DFT results

The (010) surface of PbFe2HfO6 (space group Pmn21) (11.1 Å film) was studied in r²SCAN (remark: not the ground state), where its valence band maximum below the vacuum level equals 5.41 eV. Al3 As1 In1 P3 (010) (space group Cm) (film 4.0 angstroms in thickness) was studied in N12-SX, where its valence band maximum below the vacuum level equals 6.20 eV. The (0001) surface of RbMo3Se3 (space group P63/m) (8.9 Å film) was studied in HISS+SOC, where its valence band maximum below the vacuum level equals 4.78 eV. cuprite copper(I) oxide (311) (film 5.1 angstroms in thickness) was studied in r²SCAN, where its valence band maximum below the vacuum level equals 5.32 eV. Experimentally, Cu2O (Pn-3m) has an ionisation energy of 5.4 eV. Ba1 F1 S1 (100) (space group C2/m) (film 11.7 angstroms in thickness) was studied in vdW-DF3-opt1, where its valence band maximum below the vacuum level equals 3.46 eV. Within HSE06+D3(BJ), an ultrathin sheet of Nb1 Rh1 Se2 Te2 (space group Pm) (1L nanosheet) (remark: doubtful) is found to have a valence band maximum below the vacuum level of 5.46 eV. Within HSE06, Cs1 In1 P2 Zn1 (010) (space group C2/m) (film 4.2 angstroms in thickness) is found to have a valence band maximum below the vacuum level of 4.28 eV. Bi2 S2 Se1 (010) (space group Immm) (film 13.8 angstroms in thickness) was studied in PBEsol, where its valence band maximum below the vacuum level equals 5.27 eV. The (11-20) surface of BaVF6 (space group R-3m) (3.7 Å film) was studied in r2SCAN+rVV10, where its valence band maximum below the vacuum level equals 6.03 eV. Br1 Cl3 Cs4 (100) (space group I4/mmm) (film 10.5 angstroms in thickness) was studied in HSE06, where its valence band maximum below the vacuum level equals 6.37 eV. An ultrathin sheet of Mo2 S3 Se1 was studied in PBEsol (remark: doubtful), where its valence band maximum below the vacuum level equals 5.97 eV. Within HSE06, the (010) surface of Cd6SSe5 (space group Cmmm) (16.8 Å film) is found to have a valence band maximum below the vacuum level of 5.46 eV.